Within revPBE, hafnium tungsten molybdenum nitride (HfWMo₂N₄) (P2/m, monoclinic) (at a pressure of 4 GPa) is found to have a V/N of 10.6 Å3/atom.
Nb₄AsP₃ (Cm, monoclinic) (ε_biax = +1.6% in the (100) plane) was studied in PET-MAD-S 1.6 (machine-learned potential), where its V/N equals 16.6 Å3/atom.
alpha-lithium metaaluminate (R3̄m, rhombohedral) (uniaxial [0001] strain of -1.5%, laterally clamped) was studied in DFT-PBE, where its average nearest-neighbour interatomic distance equals 1.970 Å, its minimum first-shell coordination distance d_min of Al equals 1.925 Å and its distance from Al to its farthest first-shell neighbor equals 1.925 Å.
Within DFT-PBEsol, scandium gallium oxide (Sc₃GaO₆) (R3, rhombohedral) is found to have an average electron effective mass of 1.76 m0.
Within DFT-PBE, sphalerite (zinc(II) sulfide) is found to have an enthalpy of formation of -0.82 eV/atom. Experiment gives it a formation enthalpy of -203 kJ/mol (zinc blende, 298 K).
Within DFT-r2SCAN, vanadium(II) sulfide (VS) (Cmcm, orthorhombic) (keeping the VSe lattice) is found to have a largest local magnetic moment (spin contribution) of 2.432 μ_B.
scandium gallium aluminum nitride (ScGaAlN₃) (P3m1, trigonal) was studied in DFT-PBEsol, where its bulk modulus B equals 172 GPa.
Within DFT (LDA), WMoSeTe3 (P3m1) (+1.2% biaxial strain in the (0001) plane) is found to have a theoretical minimum direct band gap of 0.570 eV.
Within MACE-MPA-0 (machine-learned potential), SnGeBi₄Te₈ (C2/m, monoclinic) (ε_biax = -1.5% in the (001) plane) is found to have a strain-induced change in total energy of 2.093 meV atom⁻¹ and an average in-plane stress (tensile positive) of -0.691 GPa.
Within DFT (LDA), Pb2Sn2S3Se (Pm) (remark: doubtful: it includes the strain energy of another functional's geometry) is found to have an enthalpy of formation of -0.56 eV/atom.
ZrTi3Si2Ge2 (Pmmm) was studied in rSCAN, where its near-Fermi-level density of states (DOS, window half-width ≈ 0.2 eV) equals 0.523 states/eV per atom.
Li4PH (I41/a) was studied in PBE+D3, where its average electron effective mass equals 0.33 m0.